Calculations on TiCuAu₃ (Cm, monoclinic) (pair: Au Cu) with PET-OMATPES, in a cluster expansion on structures that the potential relaxed and DFT didn't yield a proportion of antisites at 1000 K predicted by a cluster expansion of machine learning interatomic potential energies of 75 % and an ordering energy from an MLIP-based cluster expansion of 11 meV atom⁻¹.